Within r2SCAN, ZrNbMn3Al [P-3m1] is found to have a density of 6.58 g/cc, a decomposition energy (negative if stable) of 21 meV per atom, an atomization energy per atom of 4.46 eV per atom and an electronic density of states at the Fermi level N(EF) of 0.72 per eV per atom.

KLaSi [P4/nmm] was studied in r2SCAN, where its density equals 2.56 g/cc, its decomposition energy (negative if stable) equals 281 meV per atom and its atomization energy per atom equals 3.41 eV per atom.

The (10-1) surface plane of Zr4IrSi4 [C2/m] was studied in r2SCAN, where its surface energy γ equals 1.98 J m⁻².

Zr2WN4 [Cmmm] was studied in r2SCAN (remark: the magnetic order is undecided), where its largest atomic magnetic moment equals 0.12 Bohr magnetons, its net magnetization equals 0.04 T and its magnitude of the spin polarisation P at the Fermi energy equals 11 %.